| Crystal | Symmetry | System | Functional | Remark | Result | lab value |
|---|---|---|---|---|---|---|
| Hf3AlN | Cmcm | Mo_{Hf} center (14-fold site), 1 out of 18 | GGA-PBEsol | - | N(E) within ~0.4 eV of EF 0.519 states/eV per atom | - |
| LaRhAl2 | Cmcm | (110) surface, 11.8 Å film | GGA-PBEsol | - | N(E) within ~0.2 eV of EF 0.692 states/eV per atom | - |
| B31 nickel monosilicide (001) | - | film thickness 11.0 Å | HSEsol | doubtful | workfunction 4.5 eV | NiSi (Pnma): work function = 4.7 eV |
| NaLiCO3 | P-62m | Cl substituting for O (5-fold site), 1 in 18 | GGA-PBEsol | - | total spin magnetic moment of the cell 1 μB; maximum local spin moment 0.182 μB | - |
| gallium niobate (GaNbO4) | I41md | - | GGA-PBEsol | - | CBM effective mass 1.02 m_e | - |
| La2STe2 | Cmc21 | Sb_{Te} center (10-fold site), 1 out of 12 | PET-OMat-S+D3(BJ) (machine-learned potential) | - | substitutional energy 1.9 eV | - |
| Zn3CdSe4 | Amm2 | - | vdW-DF-cx | - | enthalpy of formation -0.5 eV per atom | - |
| ordered Ta0.5Nb0.5Pd6Zn | I4/mmm | - | WC | - | N(E) within ~0.4 eV of EF 0.502 states/eV per atom | - |
| K2Pd2CoS4 | Fmmm | - | PBEsol+DMFT | - | maximum long-time d-shell magnetic moment in the paramagnetic phase 1.143 μB; max. d-shell μ_inst 1.568 μB | - |
| Ta3Pd (100) | Cmmm | film thickness 6.9 Å | EAM (force field) | - | surface formation energy 2.2 J m-2 | - |
| TaW5Mo4 (110) | P4/mmm | film thickness 8.9 Å | PET-OMAD-S (machine-learned potential) | - | surface formation energy 3.2 J m-2 | - |
| TiAu4Zn3 | P4/mmm | - | HSEsol | - | N(E) within ~0.4 eV of EF 0.391 states/eV per atom | - |